First-principles data

* ScInAl2O6 (R3): MACE-MPA-0 (machine-learned potential) lowest optical phonon at the zone centre (negative if imaginary) 166.4 cm⁻¹
* orthorhombic PtSi (Pnma), +2% uniaxial strain along [001]: DFT-PBEsol density of states within about 0.2 eV of the Fermi level 0.249 states/eV per atom, energy relative to the unstrained cell 3.697 meV/atom, uniaxial stress, positive in tension 3.783 GPa